First-principles data

Compound  Symmetry  System  Functional  Remark  Result  experimental value
nickel monoaluminide  -  film with its surfaces parallel to the (110) planes, about 10 Å thick, with Sn for the outermost Al  GGA-PBEsol  -  DOS near EF (about ±0.2 eV) 0.544 states/eV per atom  -
bismuth tellurium iodide  P3m1, #156  two-dimensional (2D) nanosheet, 1 layer  r2SCAN+D3(BJ)  -  conduction-band effective mass 0.21 mₑ  -
ordered Mg0.5Zn0.5O  R3m, #160  neutral vacancy on the O sublattice (V_O) (next to 1 Mg and 3 Zn), under +3% of biaxial strain in the (0001) plane ({111} on the underlying cubic axes), 28-atom cell  PBE0@PBE  -  calculated largest spacing between adjacent energy levels near the Fermi level 3.095 eV; calculated highest occupied to lowest unoccupied eigenvalue gap 3.095 eV  Mg0.5Zn0.5O (alloy): band gap 4.5 eV (film, metastable solid solution)
Mg2CdZn2CuO6  Cm, #8  -  GGA-PBE  -  D_calc 4.825 g/cm³; avg. NN distance rNN 2.003 angstrom; lattice parameter a 12.20 angstrom; lattice parameter b 3.354 angstrom; cell length c 7.870 angstrom; conventional unit cell angle β 105.2 deg  -
ordered GaP0.2As0.8  R3m, #160  (11-20)-oriented surface, 8.1 Å film  GGA-PBE  -  surface energy per unit area 0.57 J/m^2  -
ScCoTeSe  P3m1, #156  -  PET-OMat-S (machine-learned potential)  -  elastic tensor component C44 22.55 GPa; Hill-averaged Poisson ratio 0.320; speed of sound (longitudinal, polycrystalline) 3.835 km s⁻¹; transverse wave speed cT in a polycrystalline solid 1.972 km s⁻¹; ΘD (elastic) 238.2 K  -
ordered W0.5Mo0.5N  Imm2, #44  (100)-oriented surface, 7.1 Å film  GGA-PBEsol  -  WF 4.49 eV  -
intermetallic TiNbRu2  P4/mmm, #123  (110)-oriented surface, 4.3 Å film  GGA-PBEsol  -  avg. NN distance rNN 2.545 angstrom; film thickness (nucleus to nucleus) 2.226 angstrom; shortest interatomic contact 2.536 angstrom  -
Si2SbAs3O14  P3, #143  -  SevenNet-0 (machine-learned potential)  -  formation energy from the elements -1.54 eV atom⁻¹  -
TiHfSe4  P-3m1  As substituting for Se (next to 3 Ti), 6.25% As  rev-vdW-DF2  -  DOS near EF (about ±0.4 eV) 0.256 states/eV per atom  -
intermetallic TiMo  Cmmm, #65  neutral vacancy on the Ti sublattice (V_Ti), 32-atom cell  r²SCAN  -  DOS near EF (about ±0.4 eV) 1.028 states/eV per atom  -
PdNiSeTe  P3m1  (11-20) surface, 5.9 Å film  GGA-PBE  -  avg. NN distance rNN 2.466 angstrom; film thickness (nucleus to nucleus) 4.099 angstrom; shortest interatomic contact 2.341 angstrom  -
ordered W0.5Mo0.5SSe  Cm, #8  two-dimensional (2D) nanosheet, 2 layers  PBE+D3(BJ)  doubtful  electron affinity χ 3.64 eV  -
ordered Hf0.5Zr0.5O2  C2/m, #12  -  SevenNet-l3i5 (machine-learned potential)  -  formation energy from the elements -3.45 eV atom⁻¹  -
tantalum niobium germanide Ta2NbGe6  C222, #21  -  PET-OMAD-S (machine-learned potential)  -  volume 15.8 Å³/atom  -
magnesium zinc oxide MgZn2O3  -  film with its surfaces parallel to the (010) planes, about 15 Å thick ({110} on the underlying cubic axes), with Cu for the outermost Zn  r²SCAN  -  DOS near EF (about ±0.2 eV) 0.094 states/eV per atom; spin polarization near the Fermi level -96.68 %; largest atomic spin magnetic moment 0.576 Bohr magnetons  -
HfSi5N8  Pm, #6  -  GGA-PBE  -  calculated largest spacing between adjacent energy levels near the Fermi level 2.875 eV; calculated highest occupied to lowest unoccupied eigenvalue gap 2.875 eV  -
BiSb3Te4Se2  -  sheet  GGA-PBEsol  -  electron affinity χ 4.48 eV  -
WSeTe  P6_3mc, #186  two-dimensional (2D) nanosheet, 1 layer  rev-vdW-DF2  -  direction-averaged hole mass mh (harmonic mean) 0.551 mₑ  -
chromium silicon tritelluride  R-3, #148  substitutional I on the Te site (I_Te), 1 in 18  LDA  doubtful: the moment doesn't fit the electron count, so bands are partly filled on this k-mesh  total spin moment ms of the cell 17.93 Bohr magnetons; largest atomic spin magnetic moment 3.494 Bohr magnetons  -
ordered Cd0.5Zn0.5S0.75Se0.25  Pmm2, #25  -  PET-OMat-S (machine-learned potential)  -  volume 23.9 Å³/atom  -
vanadium cobalt silicide VCoSi  Pnma, #62  (100)-oriented surface, 11.9 Å film  GGA-PBE  -  WF 4.84 eV  -
phenacite-type trigermanium tetranitride  -  (0001)-oriented surface, 7.7 Å film  LDA  -  surface energy per unit area 2.40 J/m^2  -
copper silver sulfide  Cmcm, #63  -  PET-MAD-S 1.6 (machine-learned potential)  -  formation energy from the elements -0.18 eV atom⁻¹  -
ordered Hf0.5Ti0.5Si2  C2/m, #12  (001)-oriented surface, 6.4 Å film  r²SCAN  doubtful: it includes the strain energy of another functional's geometry  surface energy per unit area 1.60 J/m^2  -
CaGa2C2  P2/m  (110) surface, 7.7 Å film  r2SCAN+rVV10  doubtful: it includes the strain energy of another functional's geometry  surface energy per unit area 0.52 J/m^2  -
ordered PtSe0.5Te1.5  Cm, #8  (010)-oriented surface, 4.0 Å film  MACE-MPA-0 (machine-learned potential)  -  surface energy per unit area 0.37 J/m^2  -
TiPtSe2Te2  Cm  sheet, 1 layer  LDA  -  cleaving energy 0.35 J/m^2  -
TiSiC2  R3m, #160  (11-20)-oriented surface, 9.6 Å film  WC  doubtful: it includes the strain energy of another functional's geometry  surface energy per unit area 2.06 J/m^2  -
In2AlNP2  P3m1, #156  neutral vacancy on the Al sublattice (V_Al), 24-atom cell  HSE  doubtful: the step to a band edge, which was taken from another method's bands, may not hold here  calculated highest occupied to lowest unoccupied eigenvalue gap 0.000 eV  -
Rb2SBr3I3  R3m  -  r²SCAN  doubtful  conduction-band effective mass 0.28 mₑ  -
tungsten mononitride  P6_3/mmc, #194  -  GGA-PBE  doubtful: it includes the strain energy of another functional's geometry  formation energy from the elements -0.17 eV atom⁻¹  WN (δ, WC-type, P-6m2): formation enthalpy -24.5 kJ/mol (298 K)